| formula | space group | functional | net moment [μB per atom] |
|---|---|---|---|
| Ta5ZnB2 | I4/mcm, No. 140 | DFT (PBE) | 0.00 |
| Ag2MnGaTe4 | Pmn21 | DFT (r2SCAN) | 0.50 |
| NaCu2InI6 | Cm | DFT (r2SCAN) | 0.00 |
| Ruddlesden-Popper Sr2HfO4 | I4/mmm | hybrid DFT (HSE06) | 0.00 |
| monoclinic sodium yttrium chloride | - | DFT (r2SCAN) | 0.00 |
| Fr2PdCl4 | I4/mmm | HSEsol | 0.00 |
| CsCuZnF6 | Imma | DFT (PBE) | 0.00 |
| Li2EuAu2 | P-3m1, No. 164 | DFT (PBE) | 0.00 |